oxygen interstitial (O_i) in amorphous In-Zn oxide with In:Zn = 1:5 by DFT-HSE06 (remark: a learned potential made the glass; not checked against measurements, and a related check on crystals missed) => standard deviation over sites of the transition level (0/-2) 0.23 eV, standard deviation over sites of the transition level above valence band (0/-2) 0.18 eV
the aqueous cleavage of the Ga-Sb bond of GaCl2(H2O)-SbH2 (a cluster model of GaSb) by acid hydrolysis with H3O⁺, 3 further explicit waters, etchant at 1 mol/L, hydrolysis by ωB97M-V/C-PCM//B3LYP-D4 (remark: this method missed its lab check; the change with temperature is unreliable; the metal has fewer neighbors than in many solids, so may react far more easily than its film; the metal may hold too few waters; ωB97M-V's barriers on metals are below measured ones) => log10 of the Eyring rate per bond in s⁻¹ (80 °C, 1 mol/L of etchant) -4.0, log10 of the Eyring rate per bond in s⁻¹ (160 °C, 1 mol/L of etchant) -2.7
WSi2 (I4/mmm), La on Si's site, rich limits set by the pure elements or spontaneous vacancies, ignoring other compounds by RPBE on r²SCAN geometries (remark: not checked against measurements; may not be converged with the cell's size) => solution energy (W-rich, La from bulk La) 5.03 eV, solution energy (Si-rich, La from bulk La) 5.48 eV
polar orthorhombic (Pca21) HfO2 with Zr on 75% of the cation sites, with the dopants filling adjacent cation planes in turn, normal to the polar phase's b axis, stress-free, Zr24Hf8O64 cell, single domain, axis 1 the long one and 3 along the polarization as counted from fluorite by DFT (LDA) (remark: not checked against measurements) => piezoelectric constant d33 -3.3 pm/V, piezoelectric constant d31 -0.9 pm/V, piezoelectric constant d32 -2.6 pm/V, piezoelectric constant d15 -1.9 pm/V, piezoelectric constant d24 8.5 pm/V, piezoelectric constant d33,f of a clamped film (along c) -4.50 pm/V
Al-terminated CsCl-type NiAl(100) under a thin melt-quenched TaN layer, layer of 44 atoms per nm², mean of 2 samples, 131 Å² surface cell by r²SCAN + Boltzmann transport (remark: this method missed its lab check on pure metals; a learned potential made the layer) => diffuseness 1 - p of electron scattering (share of drift momentum lost, 0 if specular) 0.769, added resistivity times thickness per surface of a thick film 8.74 μΩ cm nm
HfO2:Al (6.25 cat%) in the monoclinic P21/c phase with compensating V_O on 1.56% of sites, stress-free, one quasi-random Hf30Al2O63 cell by DFT-PBEsol (remark: not checked against measurements) => mean optical permittivity 4.84
InGaZnO4 (amorphous, low density, 5.24 g/cm³), Ga atom (bonded to 4 O; 3.11 Å from the defect) at an O vacancy (charge 0; the missing O was bonded to 1 In and 2 Zn; nearest metals In at 1.7 Å, Zn at 1.7 Å, Zn at 2.9 Å, Ga at 3.1 Å and Ga at 3.3 Å) by DFT-r2SCAN (remark: not checked against measurements; a learned potential made the glass; with the core hole its sign may differ) => initial-state Ga 1s binding-energy shift (relative to its element's mean in the defect-free film) 0.32 eV, initial-state Ga 1s binding-energy shift (relative to the same atom without the defect) 0.22 eV
2H-WSe2, Si-on-Se substitution (Si_Se), with the pure elements as reservoirs by r²SCAN+rVV10 with HSE06 band edges (remark: not checked against measurements) => formation energy with Fermi level in mid gap 2.87 eV, most stable charge with Fermi level in mid gap -1 e
Si2H6* dissociation into SiH3SiH2* and H* on the Si-terminated (112) surface of tetragonal MoSi2 with 12.1 preadsorbed O atoms per nm², 1.24 nm² cell by rev-vdW-DF2 (remark: this method missed its lab check on clean surfaces' barriers; the layer has a lower arrangement that the search missed; the surface itself rearranges; may include a further rebuilding of the surface) => energy of the transition state relative to the gas-phase reactant 0.54 eV
α-cristobalite SiO2(101) slab terminated by 4.9 single Si–OH groups per nm² of surface, etch step (*O)2GeF2 + H2O(g) → (*O)GeF2(OH) + *OH (H2O breaking the Ge-O back bond; once the site has reacted with 1 HF; Ge in place of the reacting Si atom), 1.63 nm² cell by r²SCAN+rVV10 => zero-point correction to the activation barrier (from the adsorbed state) -0.11 eV, zero-point correction to the transition-state energy (relative to the separated reactants) 0.02 eV, zero-point correction to the adsorption energy before reaction 0.13 eV, zero-point correction to the reaction energy (from the separated reactants to the product) 0.11 eV
regular Al-Sn bond near the interface of amorphous Al2O3 on SnO(001), 0.7 Å into the SnO from interface 1, total charge 0, reaction: Al-Sn + H2O → Al-OH + H-Sn by HISS (remark: one path at one site in one model; an end point may not be fully relaxed; the reactants have a lower arrangement; not checked against measurements) => energy of the initial state relative to the neutral site alone and H2O in the gas -0.18 eV
(0001) surface of ruthenium carrying 6.0 Cl per nm² on the terrace, etch step *RuOCl + *Cl → RuOCl2(g) (the Ru is an adatom, and takes Cl from the terrace), 1.01 nm² cell by transition-state theory on RPBE//r²SCAN+rVV10 (remark: not checked against measurements; a higher saddle may lie on the way; the products lie above the transition state; the saddle may be that of another motion) => log10 of the rate constant of crossing the barrier in s⁻¹ (25 °C) 8.3, log10 of the rate constant of crossing the barrier in s⁻¹ (250 °C) 9.9, log10 of the rate constant of crossing the barrier in s⁻¹ (600 °C) 10.8
a-InGaZnO (In:Ga:Zn = 1:1:2), In atom (bonded to 5 O; 3.14 Å from the defect) at an O vacancy holding one H (charge +1; as H on metal; the missing O was bonded to 2 In and 2 Zn; nearest metals Zn at 1.8 Å, In at 2.1 Å, In at 2.3 Å, Zn at 2.5 Å and In at 3.1 Å) by LAK on r²SCAN geometries (remark: such values missed their lab check, which had only other elements; a learned potential made the glass) => quadrupole coupling C_Q of ¹¹⁵In -186 MHz
TaSi2 (P6222, #180), B-on-Si substitution (B_Si) by r²SCAN + defect scattering theory (remark: not checked against measurements) => residual resistivity in the dilute limit (averaged over directions) 5.12 μΩ cm per at.%, residual resistivity in the dilute limit (along a) 6.23 μΩ cm per at.%, residual resistivity in the dilute limit (along c) 2.89 μΩ cm per at.%
aqueous cleavage of the Si-B bond of SiH2(OH)-BH3⁻ (a cluster model of boron-doped silicon) by water, 3 further explicit waters, in pure water, direct path with no adduct by r²SCAN-D4/SMD//B3LYP-D4 (remark: this method missed its lab check) => Gibbs energy barrier at 25 °C (largest rise from the reactants or any minimum reached first) 118.2 kJ/mol, log10 of the Eyring rate per bond in s⁻¹ (25 °C, in pure water) -7.9
Tb-doped polar orthorhombic HfO2 (Pca2₁) with Tb on 12.5% of cation sites and charge-compensating vacancies on 3.12% of O sites, stress-free, one quasi-random Hf28Tb4O62 cell, single domain, axis 1 the long one and 3 along the polarization as counted from fluorite by r²SCAN+rVV10 (remark: not checked against measurements) => elastic constant C44 80 GPa, elastic constant C55 59 GPa, elastic constant C66 106 GPa
isolated Mo adatom on strained Cu(111) (in-plane ε_xx = ε_yy = −3%) by DFT-PBEsol (remark: not checked against measurements) => hopping diffusion barrier in the easiest direction 0.016 eV
dissociation of adsorbed Al(CH3)3Cl into Al(CH3)3* and Cl* on Al-terminated Al3Ta(110) by harmonic transition-state theory on rev-vdW-DF2 (remark: this method missed its lab check on barriers; only an estimate, as no saddle converged) => log10 of the forward rate constant in s⁻¹ (200 °C) 9.7, log10 of the forward rate constant in s⁻¹ (300 °C) 10.4, log10 of the forward rate constant in s⁻¹ (400 °C) 10.8, log10 of the backward rate constant in s⁻¹ (300 °C, per site at unit coverages) 8.3
bare W(110), surface W atom (bonded to H and 10 W, and to C and Si of the adsorbate; 0.1 Å above the adsorbate-free surface's top heavy atom) beside reacted SiMe3(NHSiMe3) (split into C5H16NSi2 (on W) and CH3 (on W)), coverage 0.88 per nm² by PBEsol ΔSCF on r²SCAN+rVV10 geometries (remark: its lab check passed, but had no case like this; other products may be lower) => core-level W 4f7/2 binding energy (from the Fermi level, calibrated to one measured line) 31.23 eV, core-level W 4f7/2 binding-energy shift (relative to the substrate's own line) -0.16 eV
SiCl2/Si-terminated CoSi2(111) with an O precoverage of 10.8 nm⁻², 1.12 nm² cell by rev-vdW-DF2 (remark: the surface itself rearranges; the layer rearranges into a lower form than its reference; an adsorbed state may be short-lived; the layer has a lower arrangement that the search missed; may include a further rebuilding of the surface) => net Bader charge on the adsorbate -0.26 e, work function change on adsorption 0.02 eV, highest harmonic wavenumber of the adsorbate 507 cm-1
gas-phase dissociative ionization e⁻ + SnCl3(OPh) → SnCl3 + OPh⁺ + 2 e⁻ by r²SCAN-D4//ωB97X-D3(BJ) (remark: not checked against measurements) => thermochemical threshold energy at 0 K 10.86 eV
oxygen interstitial (O_i) in amorphous In-Zn oxide with In:Zn = 2:1, at a site where it rests at charge 0 as a peroxide ion, with O bonded to In at 2.18 Å, In at 2.28 Å, In at 2.38 Å, In at 2.59 Å, and O bonded to In at 2.23 Å, In at 2.33 Å, In at 2.49 Å by HSE06 (relaxed in HSE06) (remark: a learned potential made the glass; not checked against measurements, and a related check on crystals missed; one site in one model; a lower form of another sort isn't counted) => transition level below conduction band (0/-1) 0.29 eV, transition level below conduction band (-1/-2) 1.10 eV, transition level above valence band (0/-1) 1.70 eV, transition level above valence band (-1/-2) 0.90 eV
dissociation of adsorbed CH2OH into adsorbed HCHO and H on Rh(211) by r²SCAN+rVV10//rev-vdW-DF2 (remark: the same calculation in rev-vdW-DF2 missed its lab check; the slab's lower magnetic state isn't used) => activation barrier from the adsorbed reactant 0.61 eV
fluorinated alpha-Al2O3(0001), 10.2 F/nm², reaction Al* + 3 F* + 2 HI(g) → Al vacancy + AlFI2(g) + 2 HF(g) at a top Al atom (originally bonded to 3 F and 3 O), in a rebuilt form of the surface, 1.37 nm² cell by r²SCAN+rVV10 (remark: this method missed its lab check on which materials etch; the starting site has a lower form; the surface has many rebuilt forms, and lower ones may exist) => overall reaction energy per atom removed 5.37 eV